First-principles data

Task: estimate the a mean-field microkinetic model on optB88-vdW//rev-vdW-DF2 (worse than guessing on published processes) result for thermal atomic layer deposition of TaSi₂ from TaF₅, followed by SiHCl₃ and then H₂, on the Si-terminated TaSi₂(10-12) surface (doses: 10 Pa for 2 s then 100 Pa for 10 s then 100 Pa for 10 s, with 5 s purges) (remark: this model missed its lab check; some by-products' volatility is assumed; saturation is unsure, as dense layers rebuild the surface; no growth of TaSi2; that may be false, as this functional puts deposition too far uphill; not yet steady).
Answer: net areal density of Si atoms added per cycle at 100 °C -0.025 atoms/nm² and net areal density of Ta atoms added per cycle at 100 °C 0.010 atoms/nm²

Task: estimate the a mean-field microkinetic model on r²SCAN+rVV10//rev-vdW-DF2 (worse than guessing on published processes) result for thermally activated (plasma-free) ALD of WSi₂ on tetragonal WSi₂(112) with Si termination, exposures in the order WBr₅, SiCl₄, H₂ (doses: 10 Pa for 2 s then 100 Pa for 10 s then 100 Pa for 10 s, with 5 s purges) (remark: this model missed its lab check; growth from the precursor alone may be false; some by-products' volatility is assumed; saturation is unsure, as dense layers rebuild the surface; no growth of WSi2; that may be false, as this functional puts deposition too far uphill).
Answer: net areal density of Si atoms added per cycle at 100 °C 0.00 atoms/nm², net areal density of W atoms added per cycle at 100 °C 0.00 atoms/nm², net areal density of Si atoms added per cycle at 200 °C 0.00 atoms/nm² and net areal density of W atoms added per cycle at 200 °C 0.00 atoms/nm²

Task: estimate the a mean-field microkinetic model on optB88-vdW//rev-vdW-DF2 (worse than guessing on published processes) result for thermal ALD of TiSi₂ on silicon-terminated TiSi₂(111) (C54 structure) with TiF₄ as the precursor followed by SiH₂I₂ as the co-reactant (doses: 10 Pa for 2 s then 100 Pa for 10 s, with 5 s purges) (remark: this model missed its lab check; some by-products' volatility is assumed; saturation is unsure, as dense layers rebuild the surface; self-limited growth).
Answer: net areal density of Si atoms added per cycle at 200 °C 0.55 atoms/nm² and net areal density of Ti atoms added per cycle at 200 °C 0.28 atoms/nm²

Q: What does a mean-field microkinetic model on RPBE//rev-vdW-DF2 (worse than guessing on published processes) give for the TiI₄/Si₃H₈ thermal ALD process for TiSi on Si-terminated TiSi(210) (b < c < a setting) (doses: 10 Pa for 2 s then 100 Pa for 10 s, with 5 s purges) (remark: this model missed its lab check; some by-products' volatility is assumed; no growth of TiSi; that may be false, as this functional puts deposition too far uphill; the amount may depend on the film's assumed reach)?
A: The net areal density of Si atoms added per cycle at 400 °C is 0.00 atoms/nm² and the net areal density of Ti atoms added per cycle at 400 °C is 0.00 atoms/nm².